Simulation summary

CoCp2 adsorbed on bare monoclinic HfO2(001), coverage 0.95 × 10¹⁴ cm⁻², molecular state; rev-vdW-DF2//r²SCAN+rVV10 (remark: not checked against measurements; partly dissociated, with a bond stretched by over 18%; the surface is metastable, as it has a lower form; a bond of the surface opens); adsorption energy (negative if bound): -0.62 eV
N2H4 adsorbed on Ru(0001) precovered with 1.3 cod per nm², 1.59 nm² cell, cod: 1,5-cyclooctadiene; rev-vdW-DF2 (remark: this method missed its lab check on clean surfaces); adsorption energy E_ads (negative = bound): -1.33 eV
SiMe3(NHSiMe3) adsorbed on Si(110), with one H on each top Si atom, coverage 0.80 × 10¹⁴ cm⁻², molecular state; ωB97M-V//r²SCAN+rVV10 (remark: not checked against measurements); adsorption energy (negative if bound): -0.54 eV
O-precovered Rh(111) (5.1 O per nm²) with adsorbed RhCl(PF3)2, surface cell area 1.57 nm²; optB88-vdW//rev-vdW-DF2 (remark: the same calculation in rev-vdW-DF2 missed its lab check on clean surfaces); adsorption energy E_ads (negative = bound): -2.77 eV